* H–Si(100)(2×1) with one Si–H bond per dimer atom, surface Si atom (bonded to H and 2 Si, and to Zn of the adsorbate; 0.1 Å above the adsorbate-free surface's top heavy atom) beside reacted ZnMe2 (split into CH3Zn (on Si) and CH3 (on Si)), coverage 0.85 per nm²: r2SCAN ΔSCF on r2SCAN+rVV10 geometries (remark: its lab check passed, but had no case like this; other products may be lower) silicon 2p3/2 ionisation energy referred to the adsorbate-free surface's vacuum level after calibration against a single measured line 103.82 eV, binding energy offset of the silicon 2p3/2 photoemission peak from the substrate's own peak -0.02 eV, initial-state contribution to the Si 2p3/2 core-level shift relative to the substrate peak -0.30 eV, final-state contribution to the Si 2p3/2 core-level shift relative to the substrate peak 0.28 eV
* bare Ru(0001) slab, reaction Ru(tmm)(CO)3 → C7H5O3Ru* + H* (by C-H scission; Ru(tmm)(CO)3 = tricarbonyl(trimethylenemethane)ruthenium) at a full inhibitor layer of acetic acid (bound by AcOH → C2H3O2* + ½ H2; 7.6 per nm²), less one molecule per cell,, 1.57 nm² cell, gas at 10 Pa: transition-state theory on r2SCAN+rVV10 (remark: not checked against measurements; assumes that the H is carried off; with estimated vibrations) log10 of the site-normalised net rate (s⁻¹) at 150 °C, parallel reactions not considered -18.6, log10 of the site-normalised net rate (s⁻¹) at 250 °C, parallel reactions not considered -15.3, log10 of the site-normalised net rate (s⁻¹) at 350 °C, parallel reactions not considered -13.0
* CH3CH(OH)CH2NCH2 adsorbed on Ni-terminated δ-Ni2Si(100) (axes b < a < c): optB88-vdW//rev-vdW-DF2 (remark: the same calculation in rev-vdW-DF2 missed its lab check) adsorption energy E_ads (negative = bound) -1.92 eV, formation energy referenced to gas-phase CH₄, NH₃, H₂O and H₂ 3.01 eV
* otherwise unpassivated Ge(001)-(2×1), reaction SiH2* → SiH* + H* (decomposition of an adsorbed fragment; the group's H moves to a surface Ge atom that is two bonds from its site) bridging the two atoms of one dimer (Ge and Ge), 2.56 nm² cell: r2SCAN+rVV10 (remark: this method missed its lab check on barriers) reaction barrier 1.35 eV, activation energy for the back reaction 1.04 eV
* rhombohedral GaInZnO₄ (space group R3m), vanadium atom occupying a zinc lattice site, ordered model, charge +3, no free-carrier scattering, 1e20 defects/cm³: r2SCAN + T-matrix and Boltzmann transport (remark: this method missed its lab check on dopants that give free carriers; the real, disordered material conducts heat much less well) mean phonon-defect scattering rate τ⁻¹ at 0.5 THz from the mass perturbation VM alone 0.00025 ns⁻¹, mean phonon-defect scattering rate τ⁻¹ at 1 THz from the mass perturbation VM alone 0.0042 ns⁻¹, mean phonon-defect scattering rate τ⁻¹ at 1.5 THz from the mass perturbation VM alone 0.023 ns⁻¹, mean phonon-defect scattering rate τ⁻¹ at 2 THz from the mass perturbation VM alone 0.096 ns⁻¹, mean phonon-defect scattering rate τ⁻¹ at 3 THz from the mass perturbation VM alone 1.4 ns⁻¹, mean phonon-defect scattering rate τ⁻¹ at 4 THz from the mass perturbation VM alone 4.4 ns⁻¹
* clean Ru(0001) vs. a-Si₃N₄ bearing 4.3 NH₂/nm² and 4.3 NH/nm², initial uptake of bis(ethylcyclopentadienyl)ruthenium after the inhibitor thiophene (100 Pa; a full layer wherever it stays), precursor at 10 Pa: transition-state theory on r2SCAN+rVV10 (no better than guessing on published processes) (remark: this method missed its lab check on sticking probabilities; first steps on ideal surfaces, not a film's selectivity; one patch of a glass that a learned potential made; the slab has a lower form; this approach missed its lab check on selectivity; uptake on Ru(0001) is rough; uptake on Si3N4 is rough) decadic logarithm of the uptake rate ratio r(Ru(0001))/r(Si₃N₄) at 150 °C 21.8, decadic logarithm of the uptake rate ratio r(Ru(0001))/r(Si₃N₄) at 250 °C 17.5, decadic logarithm of the uptake rate ratio r(Ru(0001))/r(Si₃N₄) at 350 °C 14.7
* PtS₂ (top)/GaS (bottom) bilayer with antiparallel orientation and AbbA AcB stacking, sites lettered from the bottom, anions in capitals, strained to a common lattice: optB86b-vdW (remark: not checked against measurements; sensitive to the choice of valence shells) relative energy ΔE referenced to AbbA BaC stacking 71.37 meV per unit cell, distance from the top atomic plane of the lower layer to the bottom atomic plane of the upper layer 3.668 Å
* rock-salt GaN doped with 4.17 at.% Nd (cation basis), stress-free, one quasi-random Ga46Nd2N48 cell: r2SCAN+rVV10 (remark: this method missed its lab check) energy relative to the wurtzite phase 847.3 meV per formula unit
* Cu on Pd's site in free-standing monolayer PdSe2 (pentagonal): HSE06 hybrid DFT ground-state charge for electron chemical potential at midgap 0.00 e, q_max (stable charge states) 1 e, lowest thermodynamically stable charge state -1 e
* CH₃CH₂CH₂CH on a ScSi(010) surface terminated by both Sc and Si atoms (indexed with c < a < b): r2SCAN+rVV10//rev-vdW-DF2 (remark: the same calculation in rev-vdW-DF2 missed its lab check; the program warned about an electronic state) energy of formation from CH₄(g) and H₂(g) 3.20 eV
* AlN(0001) covered by 3/4 ML NH₂ + 1/4 ML NH₃ at Al atop sites, band of the Al-N stretch of NH2 bonded to Al (mixed with the motion of the slab's own bonds; wag of NH2 bonded to Al; the lower in wavenumber of 2 such; 11 modes per cell), 1.0 nm² cell: DFT (PBEsol) (remark: not checked against measurements; the slab has an unscreened polarization field; rough, from few k-points) IR band intensity per simulation cell (sum over both field directions parallel to the surface) 350 km/mol
* lanthanum and tantalum co-doped tetragonal-phase Hf₀.₅Zr₀.₅O₂ (P42/nmc), at 6.25% and 6.25% of cation sites, respectively, clamped to the polar phase's (001) plane at 0% biaxial strain, in its own lowest orientation, one quasi-random Hf14Zr14La2Ta2O64 cell: DFT-LDA (remark: not checked against measurements) shortest axis of the pseudocubic unit cell 5.035 Å, intermediate pseudocubic lattice constant 5.052 Å, longest edge of the pseudocubic cell 5.216 Å
* amorphous InGaZnO_x (In/Ga/Zn molar ratio 3/1/1), Ga atom (bonded to 4 O; 3.34 Å from the defect) at an O vacancy (charge 0; the missing O was bonded to 2 In and 2 Zn; nearest metals In at 1.7 Å, Zn at 2.1 Å, In at 2.2 Å, Zn at 2.6 Å and Ga at 3.2 Å): HSE06 on r2SCAN geometries (remark: such values missed their lab check; a learned potential made the glass; the sign means little, as η is near 1) ⁷¹Ga NMR quadrupolar coupling parameter C_Q -16.5 MHz
* tetragonal Cu₂SrSb₂ (space group P4/nmm), r2SCAN structure: r2SCAN + Boltzmann transport with a constant mean free path (remark: not checked against measurements) transverse orbital magnetoresistance Δρ/ρ at Bλ = 100 T nm (averaged over three axes) 3.9 %, transverse orbital magnetoresistance Δρ/ρ at Bλ = 1000 T nm (averaged over three axes) 130 %, relative resistivity change from orbital motion in a longitudinal magnetic field, averaged over three axes at Bℓ = 100 T nm 0.56 %, relative resistivity change from orbital motion in a longitudinal magnetic field, averaged over three axes at Bℓ = 1000 T nm 8.4 %
* P21/c HfO₂ with 6.25% of the cations replaced by Ti, clamped to the polar phase's (111) plane at -3% biaxial strain, in its own lowest orientation, one quasi-random Hf30Ti2O64 cell: DFT (PBEsol) (remark: not checked against measurements; the monoclinic phase is strongly distorted) energy referenced to the polar Pca21 film -33.4 meV per formula unit
* an isolated pair of neutral Cr and Bi atoms, lowest electronic state found, classical scattering by the repulsive part of the potential, by centre-of-mass energy: scalar-relativistic MP2 (remark: not checked against measurements; less sure, as one determinant describes the pair poorly) diffusion cross-section Q⁽¹⁾ at E = 100 eV 5.00 Å², diffusion cross-section Q⁽¹⁾ at E = 300 eV 3.09 Å², diffusion cross-section Q⁽¹⁾ at E = 1000 eV 1.67 Å², diffusion cross-section Q⁽¹⁾ at E = 3000 eV 0.903 Å²
* the reaction CH3CCHC(CH3)O* → CH3CCHCCH3* + O* on Al/Rh-terminated RhAl(110): optB88-vdW//rev-vdW-DF2 (remark: the same calculation in rev-vdW-DF2 missed its lab check) energy barrier for the surface reaction from the adsorbed initial state 0.42 eV
* Cu₂O(100) with 5.6 bridging OH/nm² (model of native copper oxide), reaction C4H10O3P* + H2O → BuPO3H2 + OH* at a full inhibitor layer of butylphosphonic acid (bound by BuPO3H2 + OH* → PC4H10O3* + H2O; 5.6 per nm²), 1.43 nm² cell: optB88-vdW//r2SCAN+rVV10 (remark: r2SCAN+rVV10 missed its lab check on layers' densities and losses; a higher saddle may lie on the way) activation barrier from the adsorbed state 1.37 eV, TS energy relative to separated reactants 1.21 eV
* gas-phase reaction V(tBu)Cl3 → VCl3 + tBu: a collision-limit estimate on CCSD(T)//PBE0-D3(BJ) (remark: not checked against measurements; the program warned about an electronic state) log10 of an upper bound on the high-pressure rate constant in s⁻¹ at 200 °C -2.3, log10 of an upper bound on the high-pressure rate constant in s⁻¹ at 300 °C 1.5, log10 of an upper bound on the high-pressure rate constant in s⁻¹ at 400 °C 4.2
* 2H-phase MoSe₂ (P63/mmc) with 3.12% V-for-Mo substitution (dopant concentration 5.0×10²⁰ cm⁻³), bulk layered crystal, periodic array of neutral dopants, at the undoped r2SCAN+rVV10 lattice, no spin-orbit coupling: LAK on r2SCAN+rVV10 geometries (remark: the same calculation in HSE06 missed its lab check; the sampled k-points may miss some valleys) hole optical mass 1.04 m_0, bare free-carrier plasmon energy 0.817 eV
* MeOH adsorbed on bare TiN(111), ending in Ti, coverage 1.08 per nm², intact: RPBE (remark: the slab's magnetism is unchecked; at best metastable, as a reacted form is lower in r2SCAN+rVV10) shortest O-Ti bond length between adsorbate and surface 2.41 Å
* P21/c-Hf₀.₅Zr₀.₅O₂, clamped to the polar phase's (001) plane at -1% biaxial strain, in its own lowest orientation, one quasi-random Hf16Zr16O64 cell: r2SCAN meta-GGA (remark: not checked against measurements) mean static k value at fixed strain 18.4, static ε^S33 in the film frame, long axis along the normal and twofold axis in the plane 15.5, average ion-clamped dielectric constant ε∞ 4.73, minimum principal static dielectric constant (clamped, constant strain) 15.2, intermediate principal static κ at fixed strain 19.6, largest eigenvalue of the static dielectric tensor at fixed strain 20.3
* gas-phase dissociation RhCp(NMe3) → Rh(NMe3) + Cp: r2SCAN-D4//ωB97X-D3(BJ) (remark: not checked against measurements) bond dissociation energy (BDE) at 0 K 3.55 eV
* α-Al2O3 (space group R-3c), Pt on Al's site, charge +1, no free-carrier scattering, 1e20 defects/cm³, averaged over directions: HSE06 (partly with r2SCAN force constants) + T-matrix and Boltzmann transport (remark: the same calculation in r2SCAN missed its lab check on dopants that give free carriers; the defect's scattering is probably a little low) phononic thermal conductivity kph at 200 K 37.1 W/(m·K), phononic thermal conductivity kph at 400 K 19.0 W/(m·K), phononic thermal conductivity kph at 600 K 13.4 W/(m·K)
* Zn+Si co-substituted rocksalt Al₀.₇₅Sc₀.₂₅N (cation-site fractions: 8.33% Zn, 8.33% Si), stress-free, one quasi-random Al28Sc12Si4Zn4N48 cell: DFT (PBEsol) (remark: not checked against measurements) a lattice parameter 4.180 Å
* B2 AlNi, hafnium atom occupying a nickel lattice site: DFT (PBEsol) (remark: not checked against measurements) trace of the relaxation volume tensor 15.6 Å3, dE_f/dε for biaxial strain in the (001) plane, tension positive -117 meV/%, dE_f/dε (uniaxial stress ∥ [100], tensile ε > 0) -35 meV/%
* single In atom on freestanding pristine monolayer 1T-PtSe₂, at the transition state for passing through: r2SCAN+rVV10 magnitude of z relative to the sheet midplane 0.49 Å, electrons lost by In according to Bader charge analysis 1.15 e, In magnetic moment (Hirshfeld) 0.00 Bohr magnetons, total magnetic moment 1 Bohr magnetons, r_min(In–Pt) 2.53 Å, r_min(In–Se) 2.54 Å
* bare C54-TiSi₂(001) slab, reaction RuCp2 → C10H9Ru* + H* (by C-H scission, with further changes of bonds; RuCp2 = bis(cyclopentadienyl)ruthenium), 1.57 nm² cell: RPBE//r2SCAN+rVV10 (remark: not checked against measurements; other bonds change too; the slab has a lower form) reaction energy from the separated reactants to the adsorbed products, with the surface annealed -0.99 eV
* cyclo[C(CHCH₃)CHCHCHCH](ads) on IrAl(110), Al/Ir-terminated: RPBE//rev-vdW-DF2 (remark: the same calculation in rev-vdW-DF2 missed its lab check) adsorption energy E_ads (negative = bound) -0.87 eV, energy of formation from CH₄(g) and H₂(g) 8.16 eV
* cubic GaP (space group F4̄3m), H_i at a (110) anti-phase boundary (APB), after sliding sideways from the ideal structure, charge +1: PBEsol on rescaled r2SCAN geometries (VASP) (remark: not checked against measurements) defect–fault interaction energy at the energetically preferred fault site, negative if attractive -0.587 eV
* amorphous In-Zn oxide (In:Zn = 1:2), O atom (bonded to 2 In and 2 Zn; 2.60 Å from the defect) at an O vacancy holding two H (charge 0; as two H on metals; the missing O was bonded to 4 In; nearest metals In at 2.3 Å, In at 2.6 Å, In at 2.6 Å, In at 2.8 Å and Zn at 3.0 Å): r2SCAN meta-GGA (remark: such values missed their lab check; a learned potential made the glass; the sign means little, as η is near 1) ¹⁷O quadrupolar coupling constant C_Q -2.62 MHz, electric field gradient asymmetry parameter 0.97
* rearranged form of α-cristobalite SiO2(101) with NH2, recoil ejection of H from the surface, kick along the outward normal to the H atom, which has 1 H-N bond to the surface and is outermost, 1.63 nm² cell at 0 K: r2SCAN meta-GGA (remark: not checked against measurements) neutral H removal energy at frozen geometry 5.10 eV